{"formula": "decomposition of surface-bound SiH₄ to surface-bound SiH₃ and H on Mo(110) with 10.7 coadsorbed F atoms per nm²", "case": "slab cell with a surface area of 1.12 nm²", "xc": "r²SCAN+rVV10//rev-vdW-DF2", "remark": "the same calculation in rev-vdW-DF2 missed its lab check on clean surfaces' barriers; the layer rearranges into a higher form than its reference, and a lower one may exist; an adsorbed state may be short-lived; the layer has a lower arrangement that the search missed; the top lies below the separated reactants or products", "activation energy of the reverse reaction from the separately adsorbed products [eV]": 0.90}
{"formula": "reaction HCOOH* → HCO* + OH* on Ru(0001) precovered with 1.9 (EtCp) per nm²", "case": "slab cell with a surface area of 1.59 nm²", "xc": "RPBE//rev-vdW-DF2", "remark": "an adsorbed state may be short-lived", "activation energy of the reverse reaction from the separately adsorbed products [eV]": 0.30}